Calculated properties

With r2SCAN, we obtain for the (100) surface of ScAuGe (F-43m) a γ_surf of 1.30 J m-2.
With r2SCAN, we obtain for AlGe (P-1) a magnetic moment of 0.00 μB per atom.
Calculations on an interstitial He atom in Pd₇Al₁₃ (No. 6) with r2SCAN (remark: in a cell of 40 atoms) yield an excess volume of the cell with one added He atom over the pristine cell of 4.1 Å³.
With r2SCAN, we obtain for the YMg₂Au(001) surface (No. 63) a vacuum work function of 3.27 eV.